Q: What does PBE+D3(BJ) give for AuBiNF (P3m1, No. 156)?
A: The density of states N(E) averaged over approximately EF ± 0.2 eV is 0.430 states/eV per atom and the average Fermi velocity is 5.767 10⁵ m/s.

Task: estimate the GGA-PBEsol result for mercury gallium tin oxide (HgGaSn2O6) (R3, No. 146) (+2% equibiaxial strain in (0001)).
Answer: density of states N(E) averaged over approximately EF ± 0.2 eV 0.112 states/eV per atom, strain energy Es 8.869 meV per atom and direction-averaged in-plane stress σip (positive for tension) 5.854 GPa

Task: estimate the TPSS result for Ni4BC (I422, No. 97).
Answer: density of states N(E) averaged over approximately EF ± 0.2 eV 0.534 states/eV per atom

Task: estimate the SCAN result for gamma-TiCu.
Answer: density of states N(E) averaged over approximately EF ± 0.2 eV 0.557 states/eV per atom and average Fermi velocity 3.882 10⁵ m/s

Q: What does GGA-PBE give for intermetallic PdNiCu2Sn4 (P-3m1, No. 164) (using the PdNiAu2Sn4 cell parameters)?
A: The density of states N(E) averaged over approximately EF ± 0.2 eV is 0.416 states/eV per atom.

Task: estimate the LDA result for intermetallic MnPtPdNi (Pmmm, No. 47) (using the MnCoPdNi cell parameters).
Answer: density of states N(E) averaged over approximately EF ± 0.2 eV 1.023 states/eV per atom, average Fermi velocity 2.815 10⁵ m/s, spin polarisation of the electronic states near the Fermi level 18.90 % and largest on-site spin moment 3.204 Bohr magnetons

Q: What does PBEsol+D3(BJ)+SOC give for rock-salt HgS (Fm-3m, No. 225) (under 8 GPa pressure)?
A: The density of states N(E) averaged over approximately EF ± 0.2 eV is 0.405 states/eV per atom and the average Fermi velocity is 6.741 10⁵ m/s.

Q: What does GGA-PBE give for Cu2SiP2 (Pmmm, No. 47) (under 20 GPa pressure)?
A: The density of states N(E) averaged over approximately EF ± 0.2 eV is 0.300 states/eV per atom.

Q: What does GGA-PBE give for D022 VNi3 (I4/mmm) (at 16 GPa)?
A: The density of states N(E) averaged over approximately EF ± 0.2 eV is 0.644 states/eV per atom, the average Fermi velocity is 2.804 10⁵ m/s, the intraband plasma frequency ωp (isotropic average) is 3.938 eV, the bare in-plane plasma frequency ωp,ab is 3.992 eV, the ħω_p,c is 3.827 eV and the (ρλ)_avg over directions is 11.43 10⁻¹⁶ Ω m².

Q: What does r²SCAN give for In2BSb3 (P-3m1, No. 164) (+1% equibiaxial strain in (11-20))?
A: The density of states N(E) averaged over approximately EF ± 0.2 eV is 0.419 states/eV per atom and the direction-averaged in-plane stress σip (positive for tension) is 0.731 GPa.

Task: estimate the GGA-PBE result for ruthenium platinum sulfide (RuPtS4) (Cmmm, No. 65).
Answer: density of states N(E) averaged over approximately EF ± 0.2 eV 0.888 states/eV per atom

Q: What does GGA-PBE give for hexagonal Ni2In (P63/mmc, No. 194) (remark: doubtful)?
A: The density of states N(E) averaged over approximately EF ± 0.2 eV is 0.659 states/eV per atom.

Q: What does SCAN give for AgAlHf2O6 (P4/mmm) (remark: doubtful)?
A: The density of states N(E) averaged over approximately EF ± 0.2 eV is 0.106 states/eV per atom.

Task: estimate the GGA-PBE result for indium aluminum telluride (InAlTe2) (R-3m, No. 166) (+2.4% [11-20] uniaxial strain).
Answer: density of states N(E) averaged over approximately EF ± 0.2 eV 0.195 states/eV per atom, average Fermi velocity 6.671 10⁵ m/s, strain energy Es 2.122 meV per atom and axial stress under uniaxial loading (tensile positive) 0.955 GPa

Q: What does GGA-PBE give for C15 MgZn2 (Fd-3m)?
A: The density of states N(E) averaged over approximately EF ± 0.2 eV is 0.229 states/eV per atom.

Task: estimate the GGA-PBE result for W3Co3GeSi2 (P-62m).
Answer: density of states N(E) averaged over approximately EF ± 0.2 eV 0.971 states/eV per atom

Q: What does revPBE give for strontium palladium zinc silicide (Sr2PdZnSi6) (Cm, No. 8) (under 15 GPa pressure)?
A: The density of states N(E) averaged over approximately EF ± 0.2 eV is 0.217 states/eV per atom.

Task: estimate the rSCAN result for cadmium zinc oxide (CdZnO2) (P4/mmm, No. 123) (under 1 GPa pressure).
Answer: density of states N(E) averaged over approximately EF ± 0.2 eV 0.067 states/eV per atom

Q: What does LDA give for simple cubic Sb (under 0.5 GPa pressure)?
A: The density of states N(E) averaged over approximately EF ± 0.2 eV is 0.468 states/eV per atom and the average Fermi velocity is 16.34 10⁵ m/s.

Q: What does GGA-PBE give for BiInO2Se (P2/m, No. 10) (under 10 GPa pressure)?
A: The density of states N(E) averaged over approximately EF ± 0.2 eV is 0.272 states/eV per atom.

Task: estimate the LDA result for Ti4In2CN (P-3m1) (+1.5% uniaxial strain along [11-20]).
Answer: density of states N(E) averaged over approximately EF ± 0.2 eV 0.390 states/eV per atom

Q: What does LDA give for a free-standing 2D crystal of vanadium tin selenide (VSnSe4) (-1% uniaxial strain along the shortest lattice vector)?
A: The density of states N(E) averaged over approximately EF ± 0.2 eV is 0.381 states/eV per atom.

Task: estimate the LDA result for niobium nitride (NbN) (P63mc, No. 186).
Answer: density of states N(E) averaged over approximately EF ± 0.2 eV 0.295 states/eV per atom and average Fermi velocity 3.346 10⁵ m/s

Q: What does GGA-PBEsol give for Cu2GaN2I (I-4m2, No. 119) (using the Cu2AlN2I cell parameters)?
A: The density of states N(E) averaged over approximately EF ± 0.2 eV is 0.426 states/eV per atom.

Q: What does r²SCAN give for AuB3O6 (C2) (on the lattice of LaB3O6)?
A: The density of states N(E) averaged over approximately EF ± 0.2 eV is 0.384 states/eV per atom.

Q: What does AM05 give for intermetallic V4Zn5 (I4/mmm, No. 139) (+1.6% equibiaxial strain in (001))?
A: The density of states N(E) averaged over approximately EF ± 0.2 eV is 0.646 states/eV per atom.

Q: What does GGA-PBEsol give for L10 TiGa?
A: The density of states N(E) averaged over approximately EF ± 0.2 eV is 0.699 states/eV per atom and the average Fermi velocity is 4.253 10⁵ m/s.

Q: What does LAK give for Pt4SiGe3 (Pm, No. 6) (+2% equibiaxial strain in (001))?
A: The density of states N(E) averaged over approximately EF ± 0.2 eV is 0.232 states/eV per atom.

Q: What does GGA-PBE give for a free-standing 2D crystal of VSnS2Se2 (uniaxially strained in-plane by +1.5%, normal to a shortest lattice vector)?
A: The density of states N(E) averaged over approximately EF ± 0.2 eV is 0.507 states/eV per atom, the spin polarisation of the electronic states near the Fermi level is 60.14 %, the largest on-site spin moment is 0.913 Bohr magnetons, the strain energy Es is 1.499 meV per atom and the uniaxial stress (tension positive) is 0.931 N/m.

Task: estimate the PBE+D3(BJ) result for VAsBr (P3m1, No. 156).
Answer: density of states N(E) averaged over approximately EF ± 0.2 eV 0.714 states/eV per atom, average Fermi velocity 2.242 10⁵ m/s, spin polarisation of the electronic states near the Fermi level 21.09 % and largest on-site spin moment 0.674 Bohr magnetons

Q: What does rSCAN give for a free-standing 2D crystal of Sn2HfTe4Se2 (using the Sn2GeTe4Se2 cell parameters)?
A: The density of states N(E) averaged over approximately EF ± 0.2 eV is 0.270 states/eV per atom.

Q: What does r2SCAN+SOC give for intermetallic HgIn (R-3m, No. 166) ((0001) biaxial strain, ε∥ = +2.4%, ε⊥ = 0)?
A: The density of states N(E) averaged over approximately EF ± 0.2 eV is 0.444 states/eV per atom, the average Fermi velocity is 12.26 10⁵ m/s and the direction-averaged in-plane stress σip (positive for tension) is 1.416 GPa.